Computed values

* hexagonal TiSiC₂ (space group #186): PET-OMat-S+D3(BJ) (machine-learned potential) shear modulus (VRH average) 77.12 GPa, VRH-averaged elastic modulus E 203.1 GPa, second-order elastic constant C11 334.9 GPa, second-order elastic constant C12 110.2 GPa, second-order elastic constant C13 129.7 GPa, second-order elastic constant C33 262.6 GPa
* cubic MoOS (space group #216), (110) surface, 7.8 Å film: PBE WF 5.0 eV
* trigonal Al₅GaN₆ (space group #157), (101̄0) surface, 9.4 Å film: MACE-MPA-0 (machine-learned potential) surface formation energy 2.1 J/m²
* FeCoSi4 (space group C2/m), (100) surface, 12.3 Å film: r²SCAN (remark: doubtful: it includes the strain energy of another functional's geometry) surface formation energy 1.6 J/m²
* NbSiC2 (space group P63mc), neutral C-on-Si antisite, 32-atom cell, from the pure elements: vdW-DF-C09 (remark: doubtful: it includes the strain energy of another functional's geometry) E_form 3.7 eV
* hexagonal PtAu (space group #187), (112̄0) surface, 12.5 Å film: PBE calculated E_gap 0.0 eV [lab value: bulk Au0.5Pt0.5 (alloy): band gap = 0 eV (metallic, no gap)]
* trigonal LiInTe₂ (space group #156): HSE06 calculated minimum direct band gap 0.597 eV [lab value: LiInTe2 (tetragonal, I-42d): band gap = 1.5 eV (direct)]
* monoclinic TiNbCN (space group #12): r²SCAN shortest interatomic contact 2.124 Å
* trigonal Ge₄Si₃C (space group #156): PBE heat of formation 0.3 eV/atom
* hexagonal TiGe (space group #194), (0001) surface, 7.6 Å film: LDA ionization potential 4.6 eV
* orthorhombic Nb₃O₈ (space group #65): PBE heat of formation -2.5 eV/atom
* B2 YRh (space group Pm-3m): PBEsol electronic density of states near the Fermi level (within about 0.2 eV) 0.521 states/eV per atom